Compound & Symmetry & Case & Theory & Remark & Energy of the highest transition state relative to the substitutional impurity [eV] \\
\hline
Ti (titanium) & P6$_{3}$/mmc & lithium interstitial migration & RPBE on r2SCAN geometries & the same calculation in r2SCAN missed its lab check; a lower path may be missing & 2.02 \\